Simulation summary

compound  space group  functional  remark  result
RuY  R-3m  DFT-r2SCAN  -  density 7.755 g/cm³; mean distance to the nearest neighbour 2.831 Å; lattice constant a 3.387 Å; lattice constant c 12.28 Å; shortest distance from Ru to another atom 2.831 Å
HfAl2MnO6  R3  DFT-HSE06  not the ground state  density 6.429 g/cm³; mean distance to the nearest neighbour 1.915 Å; lattice constant a 5.088 Å; lattice constant c 13.25 Å; mean distance from the Hf site to its 6 nearest neighbours 2.098 Å
VNaO2  P2/c  DFT-PBEsol  -  density 4.430 g/cm³; mean distance to the nearest neighbour 2.034 Å; lattice constant a 2.915 Å; lattice constant b 6.549 Å; lattice constant c 5.079 Å; β of the conventional cell 125.0 °
Bi4Sb3Se  Pm  DFT-PBEsol  -  density 8.721 g/cm³; mean distance to the nearest neighbour 3.024 Å; lattice constant a 7.574 Å; lattice constant b 4.528 Å; lattice constant c 7.602 Å; β of the conventional cell 110.8 °
Au5Cu  P-62m  DFT-r2SCAN  -  density 17.35 g/cm³; mean distance to the nearest neighbour 2.821 Å; lattice constant a 4.937 Å; lattice constant c 4.754 Å; mean distance from the Cu site to its 12 nearest neighbours 2.861 Å
Ge2PbC2  Ima2  DFT-r2SCAN  -  density 7.136 g/cm³; mean distance to the nearest neighbour 1.979 Å; lattice constant a 2.674 Å; lattice constant b 6.693 Å; lattice constant c 19.58 Å; mean distance from the Pb site to its 3 nearest neighbours 2.691 Å
PdCa4Se6  R-3c  DFT-PBEsol  -  density 4.701 g/cm³; mean distance to the nearest neighbour 2.696 Å; lattice constant a 11.38 Å; lattice constant c 14.00 Å; mean distance from the Se site to its first shell of neighbours 2.563 Å
Y3Si7  Cmmm  DFT-r2SCAN  -  density 4.022 g/cm³; mean distance to the nearest neighbour 2.717 Å; lattice constant a 3.859 Å; lattice constant b 25.26 Å; lattice constant c 3.925 Å; mean distance from the Si site to its first shell of neighbours 2.859 Å
TlGaMn4  Cmmm  DFT-r2SCAN  -  density 10.49 g/cm³; mean distance to the nearest neighbour 2.445 Å; lattice constant a 3.871 Å; lattice constant c 3.868 Å; mean distance from the Tl site to its 14 nearest neighbours 2.830 Å
LaCoPbN  P4/nmm  DFT-r2SCAN  -  density 8.988 g/cm³; mean distance to the nearest neighbour 2.384 Å; lattice constant a 3.914 Å; lattice constant c 10.11 Å; mean distance from the Pb site to its first shell of neighbours 2.345 Å
Al5Ni6Ge  Cmmm  DFT-PBEsol  -  density 6.578 g/cm³; mean distance to the nearest neighbour 2.467 Å; lattice constant a 4.046 Å; lattice constant b 12.15 Å; lattice constant c 5.747 Å; mean distance from the Ni site to its 14 nearest neighbours 2.647 Å
In2CoIr  P4/mmm  DFT-r2SCAN  -  density 12.42 g/cm³; mean distance to the nearest neighbour 2.732 Å; lattice constant a 3.149 Å; lattice constant c 6.480 Å; mean distance from the In site to its 14 nearest neighbours 2.937 Å
CrFe4Ni3  C2  DFT-r2SCAN  doubtful  density 8.111 g/cm³; mean distance to the nearest neighbour 2.461 Å; lattice constant a 5.037 Å; lattice constant b 10.04 Å; lattice constant c 4.409 Å; β of the conventional cell 124.0 °
Mn2La  Fd-3m  DFT-r2SCAN  not the ground state  density 6.441 g/cm³; mean distance to the nearest neighbour 2.993 Å; lattice constant a 8.006 Å; mean distance from the Mn site to its 6 nearest neighbours 2.830 Å
Al7PN2Sb4  R3m  DFT-r2SCAN  -  density 3.921 g/cm³; mean distance to the nearest neighbour 2.302 Å; lattice constant a 3.958 Å; lattice constant c 68.83 Å; mean distance from the N site to its 4 nearest neighbours 2.209 Å
Ag2RaSiS4  I222  DFT-r2SCAN  -  density 5.144 g/cm³; mean distance to the nearest neighbour 2.370 Å; lattice constant a 6.626 Å; lattice constant b 7.101 Å; lattice constant c 8.208 Å; mean distance from the S site to its 2 nearest neighbours 2.303 Å